Computed values

With PBEsol, we obtain for Cs2KInI6 (space group Fm-3m) (+1.2% biaxial strain in the (001) plane) a volume of 48 Å³ per atom.
Calculations on Ni3Co3Fe2 (space group P4mm) with PET-OMat-S (machine-learned potential) yield a bulk modulus of 171 GPa.